First-principles data

crystal  symmetry  system  theory  remark  surface energy [J/m²]
GaNaSe2(110)  I4/mcm  -  r²SCAN+rVV10  may be polar  1.0
Mn3Si  Fm-3m  (110) surface  r²SCAN  -  1.8
SnCo2(011)  Cmcm  -  r²SCAN  -  0.6
Cu3AsO4(103)  I-42m  -  r²SCAN  perhaps lowered by a distortion  0.1